DFT results

Compound  Space group  Case  Functional  Remark  Result
chalcopyrite MgGeP2  -  substitutional Nb impurity at the Ge site, 1 in 8  BEEF-vdW  -  ΔE_sub 0.34 eV
Y9Zn2Ga  #65  -  PET-MAD-S 1.6 (machine-learned potential)  -  polycrystalline transverse sound velocity 2.364 km s⁻¹; elastic-constant Debye temperature TD 256.9 K
ordered Mg0.5Cd0.5O  #59  (010) slab, 4.5 Å film  HSEsol  -  E_vac − E_VBM 5.78 eV
IrPd3Ni4Si8  #8  neutral Ni monovacancy (site 2 of 3), 32-atom cell  r2SCAN  -  mean density of states in a window of roughly ±0.4 eV centred on EF 0.294 states/eV per atom
Nb2MoRu4Ag  P4/mmm  neutral Ru-on-Ag antisite, 32-atom cell  r2SCAN  -  maximum host-atom displacement Δr_max 0.225 Å
corundum-type In2O3  #167  substitutional Au impurity at the In site, 1 in 12  LDA  -  calculated energy of the lowest unoccupied state relative to the highest occupied state 0.000 eV
RuGaF6  R-3  neutral F vacancy, 32-atom cell, from the pure elements  r2SCAN+rVV10  -  ΔEf 4.82 eV
Zn3S2Se  #156  -  PET-MAD-S 1.6 (machine-learned potential)  -  cell volume per atom 20.6 Å³/atom
MgY2HfO6  #14  (010) slab, 8.5 Å film  r2SCAN  -  conduction band minimum below the vacuum level 2.35 eV
YNbSn  #129  (100) slab, 6.2 Å film  r2SCAN+rVV10  -  calculated energy gap 0.00 eV
CoCu4  #166  -  PBEsol  -  second-order elastic constant C13 107.8 GPa; second-order elastic constant C33 311.9 GPa; second-order elastic constant C44 58.05 GPa; largest atomic spin magnetic moment 1.553 μ_B; Poisson's ratio (Voigt–Reuss–Hill average) 0.332; polycrystalline longitudinal sound velocity 5.391 km s⁻¹
InGa4AlP6  #5  substitutional Sn impurity at the In site, 1 in 4  r2SCAN  -  lattice constant a 5.540 Å; lattice parameter c 5.536 Å
RuIr3  #194  (10-11) slab, 9.6 Å film  optB88-vdW  doubtful: it includes the strain energy of another functional's geometry  E_surf 3.21 J m⁻²
Y3Ni2Zn  #123  (101) slab, 9.7 Å film  HISS  -  mean density of states in a window of roughly ±0.2 eV centred on EF 0.432 states/eV per atom
Mg2Eu  -  (10-10) film, about 11 Å thick, with Sr for the outermost Eu  r2SCAN  -  mean density of states in a window of roughly ±0.2 eV centred on EF 0.827 states/eV per atom; spin polarization around the Fermi energy 19.70 %; largest atomic spin magnetic moment 7.143 μ_B
Hf2ZrTiS8  #6  sheet, 2 layers  HSE06+D3  -  average nearest-neighbour interatomic distance 2.486 Å; thickness excluding van der Waals radii 8.940 Å; mean interlayer d-spacing 5.990 Å
Fe8Si  #139  (100) slab, 10.9 Å film  r2SCAN  doubtful  vacuum work function 3.84 eV
Zn2SnSe2S2  #3  -  HSE06  -  cell volume per atom 24.2 Å³/atom
Sr2Na4Se3S  Cm  -  BEEF-vdW  -  cell volume per atom 27.8 Å³/atom
HfCu2  #139  (110) slab, 9.2 Å film  r2SCAN  -  mean density of states in a window of roughly ±0.2 eV centred on EF 0.387 states/eV per atom
Nb5Se4  #87  (110) slab, 7.0 Å film  r2SCAN  -  average nearest-neighbour interatomic distance 2.650 Å; z_max − z_min of the slab's atomic positions 4.785 Å; minimum interatomic distance 2.641 Å
Nb2Cu  -  (001) film, about 9 Å thick, with Zr for the outermost Nb  r2SCAN  -  mean density of states in a window of roughly ±0.2 eV centred on EF 0.947 states/eV per atom
Zr4MoC4  #87  -  r2SCAN  -  ΔHf -0.83 eV atom⁻¹
La6ZnBi2  P-62m  (10-10) surface, 22.4 Å film  HSE06  doubtful: it includes the strain energy of another functional's geometry  E_surf 0.73 J m⁻²
RuNi3Cu2  #156  -  PET-OMat-S (machine-learned potential)  -  cell volume per atom 11.8 Å³/atom
FeGa3  #136  substitutional Te impurity at the Ga site (3-fold site), 1 in 24  PBEsol+DMFT  -  maximum PM-phase persistent d-shell moment 0.256 μ_B; maximum short-time (τ = 0) d-shell moment 1.669 μ_B
FeIr2  #12  (100) slab, 18.6 Å film  PBEsol  not the ground state  average nearest-neighbour interatomic distance 2.550 Å; z_max − z_min of the slab's atomic positions 17.27 Å; minimum interatomic distance 2.503 Å
Ag2SnSiTe4  #42  substitutional Cu impurity at the Sn site, 1 in 4  PBEsol  doubtful  ΔE_sub 0.51 eV
Sc2PBi  #160  (11-20) slab, 7.4 Å film  r2SCAN  -  mean density of states in a window of roughly ±0.2 eV centred on EF 0.574 states/eV per atom
ZrICl  C2/m  sheet, 1 layer  rVV10  -  calculated energy gap 0.70 eV
HfAgZn  #189  neutral Ag monovacancy (next to 2 Ag, 6 Hf and 3 Zn), 27-atom cell  r2SCAN  -  average displacement of first-nearest-neighbor atoms away from the defect site -0.065 Å; maximum host-atom displacement Δr_max 0.187 Å
BaMgAu  #129  (101) slab, 7.9 Å film  r2SCAN  -  average nearest-neighbour interatomic distance 2.901 Å; z_max − z_min of the slab's atomic positions 6.945 Å; minimum interatomic distance 2.631 Å